Simulation summary

| crystal | space group | system | theory | remark | result |
|---|---|---|---|---|---|
| CuPt4Ni3 | P4/mmm, tetragonal | +1% uniaxial strain along [001] | DFT (LDA) | - | strain energy per atom 0.558 meV atom⁻¹; axial stress under uniaxial loading (tensile positive) 1.561 GPa |
| In3GaAl2As6 | Cm | +1.2% biaxial strain in the (001) plane | SevenNet-l3i5 (machine-learned potential) | - | strain energy per atom 2.123 meV atom⁻¹; average of the two in-plane principal stresses (tension taken as positive) 1.061 GPa |
| MgSnPbTe3 | Imm2, orthorhombic | +3% biaxial strain in the (100) plane, other dimensions held | DFT-r2SCAN | - | strain energy per atom 16.10 meV atom⁻¹; average of the two in-plane principal stresses (tension taken as positive) 2.514 GPa |
| γ-ZrH | - | +1.6% biaxial strain in the (001) plane | PET-MAD-S 1.6 (machine-learned potential) | - | strain energy per atom 2.669 meV atom⁻¹; average of the two in-plane principal stresses (tension taken as positive) 1.968 GPa |
| Ni4TiHf2Ge4 | Immm, orthorhombic | -0.8% uniaxial strain along [010] | MACE-MPA-0 (machine-learned potential) | - | strain energy per atom 0.455 meV atom⁻¹; axial stress under uniaxial loading (tensile positive) -1.244 GPa |
| NiPt2Ta | I4/mmm, tetragonal | +3% uniaxial strain along [001], other dimensions held | EAM (force field) | doubtful: it relaxed to a cell whose proportions differ from the given one's by over 8% | strain energy per atom 8.422 meV atom⁻¹; axial stress under uniaxial loading (tensile positive) 6.001 GPa |
| Zn4Hg3Se3Te4 | R3m | +2% biaxial strain in the (0001) plane, other dimensions held | DFT-r2SCAN | - | strain energy per atom 7.138 meV atom⁻¹; average of the two in-plane principal stresses (tension taken as positive) 1.951 GPa |
| InHgAsSe | R3m, rhombohedral | +3.38% shear strain between [1-100] and [11-20] | PET-OMat-S (machine-learned potential) | - | strain energy per atom 2.205 meV atom⁻¹; shear stress τ 0.712 GPa |
| Bi2S3 | Pccn, orthorhombic | +2.4% biaxial strain in the (001) plane | DFT-PBEsol | - | strain energy per atom 5.872 meV atom⁻¹; average of the two in-plane principal stresses (tension taken as positive) 1.383 GPa |
| Co2Ru3 | I4/mmm, tetragonal | +2.4% uniaxial strain along [001], other dimensions held | PET-OMat-S (machine-learned potential) | - | strain energy per atom 6.890 meV atom⁻¹; axial stress under uniaxial loading (tensile positive) 6.974 GPa |
| In2PdBr4Cl2 | I4/mmm, tetragonal | -1.5% uniaxial strain along [001] | DFT (LDA) | - | strain energy per atom 0.203 meV atom⁻¹; axial stress under uniaxial loading (tensile positive) -0.108 GPa |
| ZnGaSnBi3 | Imm2 | +4.5% shear strain between [001] and [100] | SevenNet-l3i5 (machine-learned potential) | - | strain energy per atom 1.269 meV atom⁻¹; shear stress τ 0.279 GPa |
| Ni4PdPtRu2 | Pmm2, orthorhombic | -1% biaxial strain in the (010) plane | PET-OMAD-S (machine-learned potential) | - | strain energy per atom 2.605 meV atom⁻¹; average of the two in-plane principal stresses (tension taken as positive) -3.428 GPa |
| α-quartz SiO2 | P3221, trigonal | +1.5% shear strain between [0001] and [11-20] | MACE-MPA-0 (machine-learned potential) | - | strain energy per atom 0.492 meV atom⁻¹; shear stress τ 0.782 GPa |
| C5FeO5 | C2/c, monoclinic | +1% biaxial strain in the (001) plane | rVV10 | - | strain energy per atom 0.153 meV atom⁻¹; average of the two in-plane principal stresses (tension taken as positive) 0.146 GPa |
| Cd5ZnHg6Se4Te8 | Fmm2, orthorhombic | +2.4% shear strain between [100] and [010] | DFT-r2SCAN | - | strain energy per atom 0.549 meV atom⁻¹; shear stress τ 0.221 GPa |
| Ni12Fe3Mn | P4/mmm, tetragonal | +1% uniaxial strain along [110] | MEAM (force field) | - | strain energy per atom 0.803 meV atom⁻¹; axial stress under uniaxial loading (tensile positive) 2.254 GPa |
| C10H10Br2N2Pd | C2/m | -1% biaxial strain in the (100) plane | r2SCAN+rVV10 | - | strain energy per atom 0.195 meV atom⁻¹; average of the two in-plane principal stresses (tension taken as positive) -0.249 GPa |
| In2GaAlSb4 | Amm2 | +1% biaxial strain in the (001) plane | DFT (LDA) | - | strain energy per atom 1.325 meV atom⁻¹; average of the two in-plane principal stresses (tension taken as positive) 0.704 GPa |
| Pd2GdSi2 | I4/mmm, tetragonal | -3% uniaxial strain along [001] | CHGNet 0.3.0 (machine-learned potential) | - | strain energy per atom 2.316 meV atom⁻¹; axial stress under uniaxial loading (tensile positive) -1.504 GPa |
| AlGa4P5 | R3m, rhombohedral | +2.4% biaxial strain in the (0001) plane, other dimensions held | GFN1-xTB (tight binding) | - | strain energy per atom 12.72 meV atom⁻¹; average of the two in-plane principal stresses (tension taken as positive) 3.602 GPa |
| perovskite TiLaO3 | Pnma, orthorhombic | +6.75% shear strain between [010] and [001] | MACE-MPA-0 (machine-learned potential) | - | strain energy per atom 11.37 meV atom⁻¹; shear stress τ 4.281 GPa |
| CsKIn2F6 | R3 | +2.4% biaxial strain in the (10-10) plane | CHGNet 0.3.0+D3(BJ) (machine-learned potential) | - | strain energy per atom -1.987 meV atom⁻¹; average of the two in-plane principal stresses (tension taken as positive) 0.363 GPa |
| SnZn2Ag4SiO8 | P1, triclinic | -1.6% biaxial strain in the (100) plane | DFT-r2SCAN | - | strain energy per atom 2.825 meV atom⁻¹; average of the two in-plane principal stresses (tension taken as positive) -1.829 GPa |